First-principles data

Crystal	Symmetry	System	Method	Atomic volume [Å³ per atom]
Sr2MnFeO6	P4/mmm	+1.6% biaxial strain in the (100) plane	MACE-MPA-0 (machine-learned potential)	12.2